A neutral Zn vacancy in chalcopyrite ZnSiP2 (I-42d) (32-atom cell) was studied in WC (remark: doubtful: the moment doesn't fit the electron count, so bands are partly filled on this k-mesh), where its net spin moment of the cell equals 0.591 μB and its largest spin moment on one atom equals 0.116 μB.